Relaxed structures from a DFT study of Si2H6 adsorbed on Si-terminated tetragonal WSi2(112) precovered with 14.5 F per nm²

They can include metastable forms and reference structures, such as a clean host or a free molecule. Learned potentials proposed many of the starting structures, and made any amorphous part.

A slab (F18H6Si62W24), relaxed in rev-vdW-DF2 with the first 48 atoms held:
110
Lattice="12.8777 0 0 -3.2607 9.6582 0 0 0 27.5" pbc="T T F"
Si 3.079 3.092 6
Si 9.518 3.092 6
Si -0.154 6.311 6
Si 6.285 6.311 6
Si 3.051 9.531 6
Si 9.49 9.531 6
Si 5.51 2.3 6.67
Si 11.949 2.3 6.67
Si 2.276 5.519 6.67
Si 8.715 5.519 6.67
Si -0.957 8.739 6.67
Si 5.482 8.739 6.67
W 1.479 1.485 7.322
W 7.918 1.485 7.322
W 4.685 4.705 7.322
W 11.124 4.705 7.322
W 1.451 7.924 7.322
W 7.89 7.924 7.322
Si 3.887 0.671 7.973
Si 10.326 0.671 7.973
Si 0.654 3.89 7.973
Si 7.093 3.89 7.973
Si 3.86 7.109 7.973
Si 10.299 7.109 7.973
Si 3.085 3.098 8.643
Si 9.524 3.098 8.643
Si -0.148 6.317 8.643
Si 6.29 6.317 8.643
Si 3.057 9.537 8.643
Si 9.496 9.537 8.643
W 5.493 2.283 9.294
W 11.932 2.283 9.294
W 2.26 5.503 9.294
W 8.699 5.503 9.294
W -0.973 8.722 9.294
W 5.465 8.722 9.294
Si 1.462 1.468 9.946
Si 7.901 1.468 9.946
Si 4.668 4.688 9.946
Si 11.107 4.688 9.946
Si 1.435 7.907 9.946
Si 7.874 7.907 9.946
Si 3.893 0.676 10.616
Si 10.332 0.676 10.616
Si 0.66 3.896 10.616
Si 7.099 3.896 10.616
Si 3.866 7.115 10.616
Si 10.304 7.115 10.616
W 3.057 3.081 11.197
W -0.178 6.303 11.193
W 6.272 6.302 11.246
W 3.032 9.512 11.233
W 9.479 9.515 11.239
W 9.528 3.097 11.3
Si 2.27 5.518 11.947
Si 5.459 8.708 11.886
Si 5.476 2.292 11.978
Si 8.693 5.478 12.044
Si -1.03 8.743 12.044
Si 11.966 2.244 12.052
Si 1.513 1.518 12.54
Si 11.173 4.746 12.533
Si 7.869 7.89 12.53
Si 7.818 1.418 12.679
Si 1.387 7.891 12.702
Si 4.6 4.646 12.777
W 3.862 7.151 13.137
W 3.941 0.711 13.208
W 10.323 0.667 13.196
W 7.118 3.912 13.236
W 0.745 3.953 13.193
W 10.322 7.172 13.275
Si -0.185 6.225 13.736
Si 3.099 3.02 13.755
Si 6.11 6.258 13.786
Si 3.018 9.463 13.773
Si 9.319 2.887 13.866
Si 8.757 8.844 14.503
Si 5.338 9.03 14.526
F 10.324 3.731 14.915
F -0.209 2.997 15.024
Si 11.576 1.719 15.064
F 2.772 6.473 15.054
F -0.597 9.614 15.057
F 5.99 2.957 15.188
F 9.274 6.004 15.235
F 0.078 0.636 15.321
Si 2.04 4.971 15.283
Si -1.282 8.114 15.337
Si 5.048 1.59 15.389
Si 7.964 4.999 15.432
F 8.182 8.362 15.928
F 0.051 7.445 15.985
F 3.299 4.363 16.093
F 5.258 8.827 16.114
F 6.068 0.688 16.272
F 6.925 5.928 16.258
F 3.996 1.942 16.536
F 0.998 5.106 16.483
F 11.081 1.785 16.569
F 8.382 3.982 16.594
F -2.12 8.317 16.681
H 1.202 2.074 17.289
H 0.317 9.34 18.469
Si 1.576 2.158 18.734
H 2.529 3.294 18.896
Si 2.547 0.144 19.447
H 0.336 2.452 19.514
H -1.75 8.739 19.589
H 3.21 0.347 20.769

A slab (F18H6Si62W24), relaxed in rev-vdW-DF2 with the first 48 atoms held:
110
Lattice="12.8777 0 0 -3.2607 9.6582 0 0 0 27.5" pbc="T T F"
Si 3.079 3.092 6
Si 9.518 3.092 6
Si -0.154 6.311 6
Si 6.285 6.311 6
Si 3.051 9.531 6
Si 9.49 9.531 6
Si 5.51 2.3 6.67
Si 11.949 2.3 6.67
Si 2.276 5.519 6.67
Si 8.715 5.519 6.67
Si -0.957 8.739 6.67
Si 5.482 8.739 6.67
W 1.479 1.485 7.322
W 7.918 1.485 7.322
W 4.685 4.705 7.322
W 11.124 4.705 7.322
W 1.451 7.924 7.322
W 7.89 7.924 7.322
Si 3.887 0.671 7.973
Si 10.326 0.671 7.973
Si 0.654 3.89 7.973
Si 7.093 3.89 7.973
Si 3.86 7.109 7.973
Si 10.299 7.109 7.973
Si 3.085 3.098 8.643
Si 9.524 3.098 8.643
Si -0.148 6.317 8.643
Si 6.29 6.317 8.643
Si 3.057 9.537 8.643
Si 9.496 9.537 8.643
W 5.493 2.283 9.294
W 11.932 2.283 9.294
W 2.26 5.503 9.294
W 8.699 5.503 9.294
W -0.973 8.722 9.294
W 5.465 8.722 9.294
Si 1.462 1.468 9.946
Si 7.901 1.468 9.946
Si 4.668 4.688 9.946
Si 11.107 4.688 9.946
Si 1.435 7.907 9.946
Si 7.874 7.907 9.946
Si 3.893 0.676 10.616
Si 10.332 0.676 10.616
Si 0.66 3.896 10.616
Si 7.099 3.896 10.616
Si 3.866 7.115 10.616
Si 10.304 7.115 10.616
W 3.055 3.076 11.197
W 6.261 6.298 11.238
W 3.037 9.517 11.226
W 9.521 3.082 11.3
W -0.167 6.319 11.285
W 9.481 9.51 11.251
Si 5.457 8.711 11.88
Si 5.477 2.3 11.972
Si 2.275 5.501 11.97
Si 8.655 5.47 12.015
Si 11.971 2.216 12.059
Si -1.035 8.749 12.063
Si 1.519 1.517 12.543
Si 11.095 4.667 12.463
Si 7.84 7.873 12.539
Si 1.463 7.963 12.545
Si 7.814 1.412 12.684
Si 4.612 4.658 12.786
W 3.862 7.148 13.132
W 3.952 0.722 13.205
W 10.318 0.655 13.207
W 0.74 3.947 13.222
W 7.115 3.905 13.236
W 10.286 7.152 13.255
Si 3.12 3.037 13.755
Si -0.439 6.008 13.807
Si 6.143 6.29 13.789
Si 3.016 9.452 13.777
Si 9.311 2.873 13.88
Si 8.732 8.821 14.512
Si 5.349 8.985 14.527
F 10.324 3.695 14.939
F 2.772 6.428 15.03
F 2.652 0.028 15.078
Si 11.571 1.691 15.084
F -0.191 2.948 15.061
Si -1.271 8.165 15.106
F 5.998 2.973 15.186
F 9.264 5.992 15.216
Si 1.982 4.961 15.302
F 0.256 7.434 15.259
F 0.072 0.585 15.359
Si 5.066 1.599 15.378
Si 7.95 4.993 15.431
F 8.235 8.318 15.96
F 5.262 8.791 16.117
F 3.167 4.309 16.176
F 6.097 0.704 16.258
F 6.919 5.914 16.276
F 4.023 1.946 16.537
F 0.93 5.25 16.476
F 11.073 1.751 16.589
F 8.38 3.978 16.591
F -1.789 8.049 16.605
H 1.209 1.866 17.429
H 0.575 9.201 18.186
Si 1.733 1.877 18.829
H 2.619 3.068 18.984
Si -0.356 9.556 19.301
H -1.301 8.42 19.508
H 0.571 2.018 19.756
H 3.713 0.079 20.543

A slab (F18H6Si62W24), relaxed in rev-vdW-DF2 with the first 48 atoms held:
110
Lattice="12.8777 0 0 -3.2607 9.6582 0 0 0 27.5" pbc="T T F"
Si 3.079 3.092 6
Si 9.518 3.092 6
Si -0.154 6.311 6
Si 6.285 6.311 6
Si 3.051 9.531 6
Si 9.49 9.531 6
Si 5.51 2.3 6.67
Si 11.949 2.3 6.67
Si 2.276 5.519 6.67
Si 8.715 5.519 6.67
Si -0.957 8.739 6.67
Si 5.482 8.739 6.67
W 1.479 1.485 7.322
W 7.918 1.485 7.322
W 4.685 4.705 7.322
W 11.124 4.705 7.322
W 1.451 7.924 7.322
W 7.89 7.924 7.322
Si 3.887 0.671 7.973
Si 10.326 0.671 7.973
Si 0.654 3.89 7.973
Si 7.093 3.89 7.973
Si 3.86 7.109 7.973
Si 10.299 7.109 7.973
Si 3.085 3.098 8.643
Si 9.524 3.098 8.643
Si -0.148 6.317 8.643
Si 6.29 6.317 8.643
Si 3.057 9.537 8.643
Si 9.496 9.537 8.643
W 5.493 2.283 9.294
W 11.932 2.283 9.294
W 2.26 5.503 9.294
W 8.699 5.503 9.294
W -0.973 8.722 9.294
W 5.465 8.722 9.294
Si 1.462 1.468 9.946
Si 7.901 1.468 9.946
Si 4.668 4.688 9.946
Si 11.107 4.688 9.946
Si 1.435 7.907 9.946
Si 7.874 7.907 9.946
Si 3.893 0.676 10.616
Si 10.332 0.676 10.616
Si 0.66 3.896 10.616
Si 7.099 3.896 10.616
Si 3.866 7.115 10.616
Si 10.304 7.115 10.616
W 9.498 3.073 11.22
W -0.187 6.287 11.21
W 6.282 6.302 11.242
W 3.034 9.53 11.249
W 9.477 9.511 11.232
W 3.078 3.097 11.293
Si 5.499 2.28 12.027
Si 11.934 2.255 12.005
Si 2.255 5.537 11.963
Si 8.7 5.498 12.013
Si -1.009 8.716 12.041
Si 5.449 8.705 11.999
Si 1.436 1.436 12.504
Si 4.716 4.7 12.515
Si 7.86 7.921 12.516
Si 7.896 1.51 12.667
Si 11.082 4.695 12.717
Si 1.402 7.9 12.746
W 3.86 7.123 13.128
W 3.939 0.714 13.231
W 10.34 0.7 13.194
W 0.701 3.942 13.177
W 7.152 3.942 13.23
W 10.303 7.185 13.274
Si -0.158 6.307 13.724
Si 2.833 2.814 13.828
Si 9.544 3.111 13.77
Si 3.123 9.463 13.806
Si 6.006 6.138 13.88
Si 8.771 8.893 14.469
Si 8.618 0.144 14.982
F -0.364 3.158 15.034
Si 1.984 5.048 15.011
Si 11.55 1.776 15.057
F 3.487 4.127 15.13
F 9.431 6.035 15.134
F 2.844 6.471 15.099
F -0.363 9.386 15.131
F 0.096 0.789 15.31
F 6.03 2.826 15.26
Si 5.002 1.536 15.449
Si 8.207 4.904 15.394
Si -1.323 8.041 15.409
F 8.232 8.402 15.905
F 5.398 8.512 15.946
F 8.309 1.315 16.045
F -0.263 7.072 16.184
F 5.762 0.477 16.398
F 7.227 5.736 16.367
F 3.926 2.063 16.522
F 8.948 3.965 16.463
F 1.463 4.876 16.497
F 11.046 1.871 16.559
F -2.143 8.51 16.693
H 4.531 5.69 17.256
H 6.603 2.88 18.135
Si 4.454 5.173 18.658
H 3.23 4.325 18.771
Si 6.362 3.916 19.185
H 7.566 4.79 19.278
H 4.314 6.343 19.574
H 6.161 3.224 20.492

A slab (F18H6Si62W24), relaxed in rev-vdW-DF2 with the first 48 atoms held:
110
Lattice="12.8777 0 0 -3.2607 9.6582 0 0 0 27.5" pbc="T T F"
Si 3.079 3.092 6
Si 9.518 3.092 6
Si -0.154 6.311 6
Si 6.285 6.311 6
Si 3.051 9.531 6
Si 9.49 9.531 6
Si 5.51 2.3 6.67
Si 11.949 2.3 6.67
Si 2.276 5.519 6.67
Si 8.715 5.519 6.67
Si -0.957 8.739 6.67
Si 5.482 8.739 6.67
W 1.479 1.485 7.322
W 7.918 1.485 7.322
W 4.685 4.705 7.322
W 11.124 4.705 7.322
W 1.451 7.924 7.322
W 7.89 7.924 7.322
Si 3.887 0.671 7.973
Si 10.326 0.671 7.973
Si 0.654 3.89 7.973
Si 7.093 3.89 7.973
Si 3.86 7.109 7.973
Si 10.299 7.109 7.973
Si 3.085 3.098 8.643
Si 9.524 3.098 8.643
Si -0.148 6.317 8.643
Si 6.29 6.317 8.643
Si 3.057 9.537 8.643
Si 9.496 9.537 8.643
W 5.493 2.283 9.294
W 11.932 2.283 9.294
W 2.26 5.503 9.294
W 8.699 5.503 9.294
W -0.973 8.722 9.294
W 5.465 8.722 9.294
Si 1.462 1.468 9.946
Si 7.901 1.468 9.946
Si 4.668 4.688 9.946
Si 11.107 4.688 9.946
Si 1.435 7.907 9.946
Si 7.874 7.907 9.946
Si 3.893 0.676 10.616
Si 10.332 0.676 10.616
Si 0.66 3.896 10.616
Si 7.099 3.896 10.616
Si 3.866 7.115 10.616
Si 10.304 7.115 10.616
W 9.498 3.073 11.221
W -0.187 6.287 11.21
W 6.282 6.303 11.242
W 3.034 9.531 11.25
W 9.477 9.511 11.232
W 3.078 3.096 11.293
Si 5.499 2.28 12.028
Si 11.934 2.255 12.005
Si 2.254 5.536 11.963
Si 8.7 5.498 12.013
Si -1.009 8.716 12.042
Si 5.449 8.705 11.999
Si 1.437 1.436 12.504
Si 4.715 4.7 12.513
Si 7.861 7.921 12.516
Si 7.896 1.512 12.666
Si 11.083 4.695 12.715
Si 1.401 7.9 12.744
W 3.859 7.123 13.127
W 3.94 0.714 13.232
W 10.341 0.7 13.193
W 0.7 3.942 13.178
W 7.152 3.944 13.231
W 10.303 7.184 13.274
Si -0.158 6.306 13.724
Si 2.835 2.814 13.827
Si 9.545 3.112 13.772
Si 3.121 9.464 13.805
Si 6.002 6.135 13.882
Si 8.774 8.894 14.468
Si 8.616 0.144 14.974
F -0.365 3.157 15.035
Si 1.983 5.043 15.015
Si 11.549 1.775 15.058
F 3.49 4.125 15.123
F 9.446 6.021 15.136
F 2.834 6.472 15.091
F -0.363 9.384 15.132
F 0.096 0.787 15.31
F 6.03 2.822 15.274
Si 8.204 4.909 15.398
Si -1.322 8.038 15.409
Si 4.999 1.535 15.454
F 8.235 8.403 15.904
F 5.4 8.501 15.925
F 8.31 1.302 16.051
F -0.262 7.069 16.183
F 5.759 0.476 16.403
F 7.241 5.774 16.357
F 3.919 2.06 16.522
F 8.911 3.96 16.478
F 1.48 4.87 16.506
F 11.044 1.868 16.559
F -2.142 8.506 16.694
H 4.515 5.811 17.004
Si 4.752 5.798 18.48
H 7.002 8.07 18.523
H 5.653 4.646 18.783
H 4.756 8.958 18.84
H 3.436 5.562 19.146
Si 5.682 7.835 19.176
H 5.873 7.802 20.657

A slab (F18H6Si62W24), relaxed in rev-vdW-DF2 with the first 48 atoms held:
110
Lattice="12.8777 0 0 -3.2607 9.6582 0 0 0 27.5" pbc="T T F"
Si 3.079 3.092 6
Si 9.518 3.092 6
Si -0.154 6.311 6
Si 6.285 6.311 6
Si 3.051 9.531 6
Si 9.49 9.531 6
Si 5.51 2.3 6.67
Si 11.949 2.3 6.67
Si 2.276 5.519 6.67
Si 8.715 5.519 6.67
Si -0.957 8.739 6.67
Si 5.482 8.739 6.67
W 1.479 1.485 7.322
W 7.918 1.485 7.322
W 4.685 4.705 7.322
W 11.124 4.705 7.322
W 1.451 7.924 7.322
W 7.89 7.924 7.322
Si 3.887 0.671 7.973
Si 10.326 0.671 7.973
Si 0.654 3.89 7.973
Si 7.093 3.89 7.973
Si 3.86 7.109 7.973
Si 10.299 7.109 7.973
Si 3.085 3.098 8.643
Si 9.524 3.098 8.643
Si -0.148 6.317 8.643
Si 6.29 6.317 8.643
Si 3.057 9.537 8.643
Si 9.496 9.537 8.643
W 5.493 2.283 9.294
W 11.932 2.283 9.294
W 2.26 5.503 9.294
W 8.699 5.503 9.294
W -0.973 8.722 9.294
W 5.465 8.722 9.294
Si 1.462 1.468 9.946
Si 7.901 1.468 9.946
Si 4.668 4.688 9.946
Si 11.107 4.688 9.946
Si 1.435 7.907 9.946
Si 7.874 7.907 9.946
Si 3.893 0.676 10.616
Si 10.332 0.676 10.616
Si 0.66 3.896 10.616
Si 7.099 3.896 10.616
Si 3.866 7.115 10.616
Si 10.304 7.115 10.616
W 9.498 3.073 11.22
W -0.187 6.287 11.21
W 6.282 6.303 11.242
W 3.034 9.531 11.25
W 9.477 9.511 11.232
W 3.078 3.096 11.293
Si 5.499 2.28 12.028
Si 11.934 2.255 12.005
Si 2.254 5.536 11.963
Si 8.7 5.498 12.013
Si -1.009 8.716 12.042
Si 5.449 8.705 11.999
Si 1.437 1.436 12.504
Si 4.715 4.7 12.513
Si 7.86 7.921 12.516
Si 7.896 1.512 12.666
Si 11.082 4.695 12.715
Si 1.401 7.9 12.744
W 3.859 7.123 13.127
W 3.94 0.714 13.232
W 10.341 0.7 13.193
W 0.7 3.942 13.178
W 7.152 3.944 13.232
W 10.303 7.184 13.275
Si -0.158 6.306 13.724
Si 2.835 2.814 13.827
Si 9.545 3.112 13.772
Si 3.121 9.464 13.805
Si 6.002 6.136 13.882
Si 8.773 8.893 14.468
Si 8.616 0.143 14.973
F -0.365 3.157 15.035
Si 1.982 5.043 15.015
Si 11.549 1.775 15.058
F 3.49 4.125 15.123
F 9.446 6.021 15.136
F 2.833 6.472 15.091
F -0.363 9.384 15.132
F 0.096 0.788 15.31
F 6.031 2.822 15.275
Si 8.204 4.908 15.398
Si -1.322 8.039 15.409
Si 4.999 1.535 15.454
F 8.234 8.402 15.904
F 5.401 8.499 15.923
F 8.31 1.3 16.052
F -0.261 7.07 16.183
F 5.758 0.474 16.402
F 7.243 5.772 16.36
F 3.919 2.06 16.522
F 8.913 3.958 16.477
F 1.479 4.869 16.506
F 11.044 1.868 16.559
F -2.142 8.506 16.694
H 4.519 5.803 16.999
Si 4.735 5.809 18.478
H 6.977 8.089 18.523
H 5.634 4.661 18.808
H 4.725 8.972 18.813
H 3.41 5.579 19.128
Si 5.652 7.855 19.165
H 5.829 7.834 20.648
